Computed values

DFT (r2SCAN) gives CaZn2TeO6 (R3) a bulk modulus of 137 GPa.